DFT results

Task: estimate the LAK on r2SCAN geometries result for a Ga atom (bonded to 4 O; 2.48 Å from the defect) at interstitial H (charge -1; as a hydroxyl; nearest metals Ga at 2.5 Å, Ga at 2.7 Å, In at 2.7 Å, Zn at 2.7 Å and Ga at 2.8 Å) in amorphous-phase InGaZnO₄ (remark: such values missed their lab check; a learned potential made the glass; it may ionize in a larger cell; metals trap two of the electrons, and in HSE06 such forms are almost never as stable as charge +1; includes a lasting rearrangement of the glass).
Answer: quadrupole coupling C_Q of ⁷¹Ga 18.6 MHz

Q: What does rev-vdW-DF2 give for the surface reaction OH(ads) → H(ads) + O(ads) on Ni(111)?
A: The O-H distance in the transition state (breaking bond) is 1.32 Å, the magnitude of the transition state's imaginary frequency (rigid slab) is 1261 cm-1, the net Bader charge on the adsorbate in the transition state is -0.70 e and the zero-point correction to the forward barrier is -0.20 eV.

Task: estimate the DFT-LDA result for polar orthorhombic (Pca21) HfO2 with Al on 3.12% of the cation sites, Gd on 3.12% of the cation sites and compensating vacancies on 1.56% of the O sites (stress-free, one quasi-random Hf30AlGdO63 cell).
Answer: mean static permittivity (at fixed strain) 21.3, static permittivity along the long axis a (at fixed strain) 18.6, static permittivity along b (at fixed strain) 23.2 and static permittivity along the polar axis c (at fixed strain) 22.0

Q: What does optB88-vdW//rev-vdW-DF2 give for the reaction NH3(g) → 3/2 H2(g) + 1/2 N2(g) (remark: not checked against measurements)?
A: The electronic reaction energy is 0.77 eV, the reaction free energy with each gas at 1 bar (200 °C) is -0.08 eV, the reaction free energy with each gas at 1 bar (300 °C) is -0.19 eV and the reaction free energy with each gas at 1 bar (400 °C) is -0.31 eV.

Task: estimate the DD-PBE0 on HSE06 geometries result for the Mg-vacancy pair (MgGa–VGa) in GaN (charge -1, spin 3/2, about C1 symmetry, nucleus: Ga with 4 N at 1.89 to 1.97 Å, 1.89 Å from the atom with the most spin) (remark: the isotropic part lacks core polarization).
Answer: isotropic ⁶⁹Ga hyperfine coupling a -34.5 MHz and axial ⁶⁹Ga hyperfine coupling b (A∥ = a + 2b) 0.49 MHz

Task: estimate the r2SCAN+rVV10 result for an isolated Ir adatom on F-covered Si(111) (F bound 1:1 to the top-layer Si atoms) (remark: it lies within the top layers, so is no ordinary adatom; may depend on the cell and k-mesh; an idealized termination).
Answer: distance to the nearest Si atom (at its lowest site) 2.35 Å, height above the clean surface's outermost atom (at its lowest site) -1.82 Å and magnitude of its Hirshfeld spin moment (at its lowest site) 0.11 μB

Task: estimate the rev-vdW-DF2 result for CoSi(100), Co/Si-terminated: CN* → C* + N* (remark: not checked against measurements; the surface itself rearranges).
Answer: reaction energy (each species adsorbed separately) 1.06 eV

Q: What does r2SCAN+rVV10 give for polar orthorhombic (Pca21) ZrO2 with Ga on 3.12% of the cation sites and Nb on 3.12% of the cation sites (stress-free, one quasi-random Zr30GaNbO64 cell) (remark: not checked against measurements)?
A: The Hill bulk modulus is 200 GPa and the Hill shear modulus is 105 GPa.

Task: estimate the DD-PBE0 on HSE06 geometries result for the Mg-N pair (MgSi–NO) in alpha-quartz SiO₂ (P3₂21, no. 154) (+2 charge state, S = 1/2, symmetry close to C1).
Answer: net spin on all the Mg atoms 0.00 electrons, net spin on all the N atoms 0.80 electrons, net spin on all the O atoms 0.17 electrons and net spin on all the Si atoms 0.03 electrons

Task: estimate the BEEF-vdW on rescaled rev-vdW-DF2 geometries result for diffusion of O toward the bulk at the Ni/Si-terminated NiSi(111) surface (axes b < a < c, the most weakly bound atom of an adsorbed layer of 5.2 O atoms/nm² (4 per cell), with the others left on the surface, from its most stable site up to 2.15 Å deep to that 2.15 to 4.3 Å deep) (remark: not checked against measurements; the layer reconstructs the surface, and other reconstructions may be lower; a lower route may have been missed).
Answer: overall barrier (without zero-point energy) 1.83 eV

Task: estimate the HSE result for an O vacancy near the interface of amorphous SiO2 on amorphous InGaZnO4 (model 2) (3.0 Å into the amorphous SiO2 from interface 2, at a site bonded to 2 Si) (remark: one site in one model; a nearby site is lower; a lower state of another sort isn't counted; this method missed its lab check).
Answer: effective correlation energy U (charge +1) -1.76 eV

Q: What does PBE0-D3(BJ)//ωB97X-D3(BJ) give for electron-impact cracking of ClO₂F gas to ClOF⁺ + O + 2e⁻ (remark: not checked against measurements)?
A: The thermochemical threshold energy at 0 K is 13.70 eV.

Q: What does optB88-vdW on rev-vdW-DF2 geometries give for an ordered monolayer of the carboxylic acid C7H6O2 (R-COOH → RCOO* + ½ H2, R = phenyl) on clean tungsten (110) surface (4.72 molecules/nm², 2 per cell) (remark: this kind of calculation missed its lab check; such changes were mostly too negative; noisy by about 0.05 eV)?
A: The change in work function on coating is -1.98 eV.

Task: estimate the PBEsol on HSE06 geometries result for the model's 11 Si atoms bonded to four O in the amorphous SiO2 on the channel's lower face in a stack of Al₂O₃/SiO₂/Si(001) (remark: atoms' shifts narrowly missed their lab check; one small model of the interface; the frozen core made Si's shifts 12% too large in test molecules; includes this model's interface dipole).
Answer: mean initial-state Si 2p binding-energy shift (relative to the mean line inside the Si) 1.47 eV, lowest initial-state Si 2p binding-energy shift (relative to the mean line inside the Si) 0.76 eV and highest initial-state Si 2p binding-energy shift (relative to the mean line inside the Si) 2.17 eV

Task: estimate the HSE06 + transition-state theory with a kT/h prefactor result for a Si dangling bond (backed by three Si, a model of the Pb1 centre) near the interface of Si₄O₅N₂ on a Si(001) substrate (1.0 Å into the Si from interface 2, total charge 0, reaction: Si• + H2 → Si-H + H) (remark: one path at one site in one model; the released atom ends up bonded, not free; this method missed its lab check).
Answer: log10 of the zero-point-corrected forward rate per second (at 125 °C) 2.5, log10 of the zero-point-corrected forward rate per second (at 400 °C) 7.0, log10 of the zero-point-corrected reverse rate per second (at 125 °C) 7.8 and log10 of the zero-point-corrected reverse rate per second (at 400 °C) 10.1

Q: What does r2SCAN+rVV10 give for the reaction MoO2Cl2 → MoO2Cl* + Cl* on monoclinic ZrO₂(1̄11), hydroxylated (4.5 bridging OH per nm²) (A = 1.33 nm² per cell) (remark: other bonds change too)?
A: The Mo-O distance at the transition state (a bond that the reaction forms) is 1.81 Å, the Cl-Zr distance at the transition state (a bond that the reaction forms) is 2.76 Å, the Mo-Cl distance at the transition state (a bond that the reaction breaks) is 2.78 Å and the lower bound on the transition state's imaginary frequency is 64 cm-1.